First-principles data

compound; symmetry; system; theory; remark; result
Zr6CuGa; Pm-3; -; PBEsol; -; volume 19.6 Å³ per atom
InGaPSb; P2221; -; PBEsol; -; elastic Debye temperature 265.5 K
cubic Sr₆Pb₂SO; Fm3̄m, #225; -; r2SCAN0; -; volume 31.3 Å³ per atom
trigonal SnGeSi; P3m1, #156; (0001) biaxial strain, ε = +1%; HSE06; -; "energy relative to the unstrained cell 2.419 meV/atom; mean in-plane stress, positive in tension 1.468 GPa"
half-Heusler HfRhBi; -; -; N12; -; "hole mass (harmonic mean over directions) 0.237 m_e; shear modulus (Hill average) 57.72 GPa; Young's modulus (Hill average) 151.8 GPa; elastic constant C11 216.0 GPa; elastic constant C12 96.66 GPa"
hexagonal Xe (xenon); P6₃/mmc, #194; under 3 GPa; vdW-DF3-opt1; -; lowest optical phonon at the zone centre (negative if imaginary) 40.92 cm⁻¹
trigonal RbLiZnF₆; P312, #149; -; r2SCAN; -; "density 3.253 g/cm³; mean distance to the nearest neighbour 1.995 Å; lattice constant a 5.128 Å; lattice constant c 6.093 Å; mean distance from the Zn site to its 6 nearest neighbours 1.885 Å"
Zn2SSe; I-42d; -; PET-OMat-S (machine-learned potential); without LO-TO splitting; highest zone-center phonon 294 cm⁻¹